| Formula | Symmetry | Case | Method | Remark | Result |
|---|---|---|---|---|---|
| amorphous Zn2SiO4 | - | reaction Si-O + H2 → Si-H + H-O of one molecule with one Si-O bond, at one 1.68 Å bond picked as typical, with the attacked Si bonded to 4 O, and the leaving O to 1 Si and 3 Zn at angles of 87°, 108° and 108° to the bond, at the transition state | r2SCAN+rVV10 | a learned potential made the glass; other bonds change too; reducing the cations instead may be far more favourable; the highest of 2 saddles | imaginary frequency (rest of the glass fixed) 108 cm⁻¹; Si–O distance (attacked atom to leaving atom) 2.35 Å; r(Si_attacked–H_mol) for the molecule's attacking atom 1.60 Å; H–H separation between the attacking and transferring atoms of the molecule 2.29 Å; r(leaving O···transferred H) 0.97 Å |
| fluorinated monoclinic HfO2(-111) surface (18.3 F/nm²) | - | O atom (bonded to O and 3 Hf of the surface) of adsorbed atomic O, adsorbate coverage of 0.76 per nm² | r2SCAN+rVV10 | the surface is metastable, as it has a lower form; a bond of the surface opens | d(O–O) to the surface 1.49 Å; shortest adsorbate–surface O–Hf distance 2.23 Å; distance from O to the farthest surface Hf atom bonded to it 2.32 Å; height above the topmost non-hydrogen atom of the adsorbate-free surface -1.9 Å |
| *HCHO → *HCO + *H on Ru(0001) predosed with fluorine to 11.8 atoms nm⁻² | - | periodic surface cell of 1.02 square nanometres | harmonic transition-state theory on r2SCAN+rVV10//rev-vdW-DF2 | the same calculation in rev-vdW-DF2 missed its lab check on clean surfaces' barriers; the barrier may be far too high, as the path may not begin at the reactant's lowest pose | log₁₀ of the forward rate constant kf (s⁻¹) at 200 °C 2.4; log₁₀ of the forward rate constant kf (s⁻¹) at 300 °C 4.3; log₁₀ of the forward rate constant kf (s⁻¹) at 400 °C 5.7; log10 of the site-normalized backward rate constant in s⁻¹ at unit coverages, 300 °C 11.5 |
| ZrB2 | P6/mmm | AlB2-type structure, in tension along [2-1-10], other stresses relaxed | GGA-PBEsol | - | true tensile stress σ at ε = 1% 5.34 GPa; true tensile stress σ at ε = 2.5% 12.8 GPa; true tensile stress σ at ε = 5% 24.0 GPa; true tensile stress σ at ε = 7.5% 33.3 GPa; true tensile stress σ at ε = 10% 41.2 GPa |
| m-HfO2(001)/a-SiO2 heterostructure | - | Hf atom (bonded to 6 O at 2.02 to 2.39 Å and 1 N at 2.10 Å; bonded to the added N; 1.3 Å into the monoclinic HfO2 from the interface) at an O vacancy with added N (charge -1; 0.3 Å into the monoclinic HfO2 from the interface) in a stack | r2SCAN ΔSCF on HSE06 geometries | atoms' shifts narrowly missed their lab check; one small model of the interface; the frozen core made Hf's shifts 21% too large in test molecules | Hf 4f core-level shift (CLS) referenced to the same atom in the defect-free cell -0.87 eV |
| In-Ga-Zn oxide (amorphous, 2:1:1 metal atomic ratio) | - | Ga atom (bonded to 4 O; 2.99 Å from the defect) at interstitial H (charge -1; as a hydroxyl; nearest metals Zn at 2.4 Å, Zn at 2.4 Å, Ga at 2.8 Å, In at 2.9 Å and Ga at 3.0 Å) | HSE06 on r2SCAN geometries | such values missed their lab check; a learned potential made the glass; it may ionize in a larger cell; metals trap two of the electrons, and in HSE06 such forms are almost never as stable as charge +1 | ⁷¹Ga quadrupolar coupling constant C_Q 22.8 MHz |
| decomposition of SiI2CH3* into SiICH3* and I* over the Mo/Si-terminated (110) facet of MoSi2 in its tetragonal phase | - | - | harmonic transition-state theory on optB88-vdW//rev-vdW-DF2 | the same calculation in rev-vdW-DF2 missed its lab check on barriers; further bonds break past the saddle | log₁₀ of the forward rate constant kf (s⁻¹) at 200 °C 11.5; log₁₀ of the forward rate constant kf (s⁻¹) at 300 °C 11.7; log₁₀ of the forward rate constant kf (s⁻¹) at 400 °C 11.9; log10 of the site-normalized backward rate constant in s⁻¹ at unit coverages, 300 °C 12.9 |
| O vacancy with added F near the interface of SiO2 on Si0.75Ge0.25(001) strained to Si | - | within Si0.75Ge0.25, 0.3 Å from interface no. 1 | HSE | one site in one model; not checked against measurements | F binding energy at fixed charge state q = 0 (free-atom reference, positive = bound) 4.13 eV; fluorine binding energy referenced to the free atom (Fermi energy at the Si0.75Ge0.25 valence-band maximum, positive if favourable) 4.88 eV; Eb vs. free F atom (EF = Ev + Eg/2 in Si0.75Ge0.25, > 0 if bound) 4.42 eV; binding energy with respect to free atomic fluorine for a Fermi level at the Si0.75Ge0.25 conduction-band edge (positive means favourable) 4.44 eV |
| sinoite (Si2N2O) | - | Al-B pair (Al_{Si}–B_{Si}), charge 0, spin 1, about C1 symmetry, nucleus: Si with 1 O at 1.60 Å and 3 N at 1.70 to 1.81 Å, 4.29 Å from the atom with the most spin | PBEsol on HSE06 geometries | - | spin-up minus spin-down electron count in the atom's Voronoi cell 0.002 electrons |
| ordered Ga0.75Al0.25P | P-43m, #215 | F substitutional on P, ordered alloy | r²SCAN | - | Bader charge of the F atom in charge state +2 -0.91 e; Bader charge of the F atom in charge state 0 -0.93 e; Bader charge of the F atom in charge state -2 -0.94 e |
| [Ce(C4H5O6)(H2O)6]³⁺(aq) | - | dodecahedral, singlet, ligand bound by 1 alcohol O and 1 carboxyl O, protonated at alcohol O and carboxyl O ×2; ligand, in any protonation state: L-tartrate | B3LYP-D4/C-PCM with no outer waters | - | highest harmonic vibrational frequency 3822 cm⁻¹ |
| W_2 on clean InP(110) | - | minimum-energy geometry found, adsorbate–surface reaction allowed | rev-vdW-DF2 | the same calculation in r2SCAN+rVV10 missed its lab check; an atom lies within the surface; the lowest form lies wholly beneath the top layer; it reacts with the surface, and a lower structure may well be missing | energy released per atom when isolated adatoms aggregate into the cluster (positive if exothermic) 0.46 eV; per-atom energy with the bulk metal as zero 1.96 eV |